[r²SCAN ΔSCF on HSE06 geometries] (110)Ge/GeO2 structure, Ge atom (bonded to 3 O at 1.75 to 1.78 Å and 1 Ge at 2.44 Å; 0.9 Å into the amorphous GeO2 from the interface) in a stack (remark: atoms' shifts narrowly missed their lab check; one small model of the interface; includes this model's interface dipole): germanium 2p binding energy minus its average over the interior of the Ge layer = 1.26 eV